Q: What does DFT-r2SCAN give for N on O's site next to a vacancy of O in HfO2 (space group Pca21) (in its lowest form at each charge) (remark: the supercell may bias an open shell's anisotropy; not checked against measurements)?
A: The lowest eigenvalue of the elastic dipole tensor in charge state 0 (positive for lattice expansion) is -3.1 eV, the intermediate eigenvalue of the elastic dipole tensor in charge state 0 (positive for lattice expansion) is 0.9 eV and the largest principal value of the elastic dipole tensor in charge state 0 (positive for lattice expansion) is 4.7 eV.